{"compound": "PbCd5Se6", "space_group": "C2/m", "method": "SCAN+rVV10", "average volume per atom [Å^3/atom]": 23.6}
{"compound": "Ta5Pt3", "space_group": "Cmmm", "method": "BEEF-vdW", "average volume per atom [Å^3/atom]": 17.1}